Calculated properties

Within DFT-r2SCAN, tetragonal Co$_{2}$Fe$_{2}$PtNi$_{3}$ (I4mm) is found to have a softest optical mode frequency at q = 0 (negative if unstable) of -41.53 1/cm.
Within PET-OMAD-S (machine-learned potential), monoclinic Sr$_{2}$GaTe$_{4}$ (P2$_{1}$/m) is found to have a mean atomic volume of 32.2 Å3/atom.
Within DFT-PBEsol, ScIn2SiSe2 (C2/c) (at 1 GPa) is found to have a density of states N(E) averaged over approximately E$_{F}$ ± 0.4 eV of 0.324 states/eV per atom.
tetragonal Pb$_{3}$In$_{2}$O$_{6}$ (I4/mmm) was studied in vdW-DF-cx (remark: doubtful: it includes the strain energy of another functional's geometry), where its formation enthalpy equals -1.23 eV atom⁻¹.
Within r2SCANh, Cs2Rb2TeSe (Imma) is found to have a calculated min. direct gap of 2.787 eV.
Within LAK, tetragonal Nb$_{3}$Si$_{2}$ (P4/mbm) ((100) plane strained biaxially by +1.6%, remaining dimensions unchanged) is found to have a density of states N(E) averaged over approximately E$_{F}$ ± 0.2 eV of 0.611 states/eV per atom.
Within rev-vdW-DF2, trigonal SnPt$_{2}$S$_{2}$Se$_{4}$ (P3m1) (ε_[0001] = -0.75%, uniaxial) is found to have a mean atomic volume of 21.5 Å3/atom.
Within MACE-MPA-0 (machine-learned potential), tetragonal Rb$_{2}$LiAuH$_{6}$ (I4/mmm) is found to have a mean atomic volume of 16.4 Å3/atom.
Pt2Co5Ni3 (P3m1) (at 20 GPa) was studied in DFT-PBEsol, where its density of states N(E) averaged over approximately E$_{F}$ ± 0.2 eV equals 0.994 states/eV per atom, its spin polarisation near the Fermi level equals -65.92 % and its maximum local spin moment equals 1.754 μ_B.
monoclinic Al$_{5}$N$_{3}$As$_{2}$ (C2) was studied in DFT-r2SCAN, where its formation enthalpy equals -0.94 eV atom⁻¹.
Within DFT-r2SCAN, CrN2 (P-6m2) is found to have a C33 of 1231 GPa, a C44 of 251.0 GPa, a Hill-averaged Poisson ratio of 0.216, a longitudinal sound speed in the polycrystalline material of 10.99 km/s, a transverse elastic wave velocity in the polycrystal of 6.619 km/s and an elastic Debye temperature θ$_{D}$ of 1096 K.
Within DFT-r2SCAN, rhombohedral AgSbSeS (R3m) (remark: doubtful: the gap is so narrow that the bands may be inverted) is found to have an electron effective mass m* of 0.21 mₑ.
cubic Mg$_{2}$Cu (Fm$\bar{3}$m) was studied in vdW-DF2, where its formation enthalpy equals -0.12 eV atom⁻¹. In experiments on Mg2Cu (Fddd), the formation enthalpy is -28.8 kJ/mol (298 K).
Within HSE06+D3, triclinic C$_{18}$H$_{12}$N$_{4}$ (P$\bar{1}$) is found to have a d$_{max}$ from H to its first coordination shell of 1.093 Å.
Within DFT-PBEsol, Ir5GaAl4 (P4/mmm) is found to have a C33 of 350.8 GPa, a C44 of 117.7 GPa, a Hill-averaged Poisson ratio of 0.329, a longitudinal sound speed in the polycrystalline material of 5.146 km/s, a transverse elastic wave velocity in the polycrystal of 2.600 km/s and an elastic Debye temperature θ$_{D}$ of 365.1 K.
C28H22O2S4 (P21/c) (at 1.5 GPa) was studied in HSE06+D3(BJ) (remark: doubtful: the cell isn't fully relaxed), where its electron effective mass m* equals 2.04 mₑ.
Within DFT-HSE06, monoclinic NiC$_{2}$N$_{2}$SeS (Cm) (up-up-down spin configuration) is found to have a maximum local spin moment of 1.535 μ_B.
monoclinic TiAu$_{6}$In (C2/m) was studied in DFT-r2SCAN, where its formation enthalpy equals -0.24 eV atom⁻¹.
MgTi$_{2}$O$_{4}$ spinel (Fd$\bar{3}$m) ((111) in-plane biaxial strain of -1.2%) was studied in PET-OMat-S (machine-learned potential), where its strain energy equals 2.307 meV per atom and its average in-plane stress (tensile positive) equals -2.861 GPa.
Within PBEsol+D3(BJ), monoclinic Al$_{2}$TeSe$_{4}$ (C2/m) (in the Ga$_{2}$TeSe$_{4}$ lattice) is found to have a calculated min. direct gap of 1.516 eV.
Within DSH, trigonal Ca$_{2}$BaI$_{6}$ (P$\bar{3}$1m) (at 1 gigapascals) is found to have a calculated electronic band gap of 5.40 eV.
Within HSE06+D3(BJ), monoclinic C$_{20}$H$_{12}$Br$_{2}$N$_{4}$O$_{4}$ (Cc) is found to have a calculated min. direct gap of 2.295 eV.
Within DFT-r2SCAN, monoclinic Ca$_{2}$RuPtO$_{6}$ (C2/m) (remark: doubtful) is found to have a density of states N(E) averaged over approximately E$_{F}$ ± 0.2 eV of 0.093 states/eV per atom and a spin polarisation near the Fermi level of -99.12 %.
orthorhombic Co$_{2}$Cu$_{3}$Al$_{3}$ (Pmmm) was studied in PET-OMat-S (machine-learned potential), where its softest optical mode frequency at q = 0 (negative if unstable) equals 103.4 1/cm.
YCrNi6 (P4/mmm) was studied in DFT-PBEsol (remark: without LO-TO splitting), where its highest-frequency Γ mode without LO–TO splitting equals 289 1/cm.
Within DFT-HSE06, Ta3Re4Si (Pmmm) is found to have a calculated electronic band gap of 0.00 eV.
Within BLYP+D3(BJ), rhombohedral AgAu$_{3}$Al$_{4}$O$_{8}$ (R$\bar{3}$m) is found to have a formation enthalpy of -2.14 eV atom⁻¹.
Within DFT-PBEsol, cubic AuGeSb (F$\bar{4}$3m) is found to have a softest optical mode frequency at q = 0 (negative if unstable) of 111.0 1/cm.
SnCd6Se5Te2 (R3m) was studied in PET-MAD-S 1.6 (machine-learned potential), where its formation enthalpy equals -0.61 eV atom⁻¹.
Within DFT-PBEsol, rhombohedral Ca$_{2}$Hf$_{7}$O$_{16}$ (R$\bar{3}$) is found to have a formation enthalpy of -3.62 eV atom⁻¹.
tetragonal Np (P4/nmm) ((001) in-plane biaxial strain of +3.6%) was studied in DFT-HSE06 (remark: without LO-TO splitting), where its highest-frequency Γ mode without LO–TO splitting equals 120 1/cm.
Within rVV10, tetragonal HfPt$_{2}$ (I4/mmm) is found to have a calculated electronic band gap of 0.00 eV.